Calculations on cubic Ti4Au4AlTl3 (P-43m) with DFT (PBEsol) yield an E_f of -0.18 eV per atom.

With DFT (r2SCAN), we obtain for Br substituting for N in cubic Hf3N4 (I-43d) (1 in 16) a unit cell dimension a of 7.002 angstrom, a ⟨d⟩ from the doped site to its 9 NNs of 2.832 angstrom and a relative change in volume per atom of 13.71 %.

Calculations on triclinic MoFe3Co (P1) with EAM (force field) yield a B0 of 183 GPa.

Calculations on a neutral H_{i} center in hexagonal TiNb2Zn6 (P6/mmm) (27-atom host supercell) with DFT (r2SCAN) yield a maximum host-atom displacement of 0.176 angstrom.

With HISS, we obtain for the (010) surface of RbGeF2Cl (P21/m) (9.0 Å film) (remark: doubtful: it includes the strain energy of another functional's geometry) a specific surface energy of 0.12 J/m^2.

With hybrid DFT (HSE06), we obtain for the (010) surface of Sc5GaN6 (C2/m) (14.1 Å film) an electron affinity (EA) of 2.26 eV.

With DFT (r2SCAN), we obtain for tetragonal V4WIr5 (P4/mmm) an E_f of -0.50 eV per atom.

Calculations on tetragonal MgAu5Al (P4/mmm) with DFT (r2SCAN) yield a N(E) within ~0.4 eV of EF of 0.270 states/eV per atom.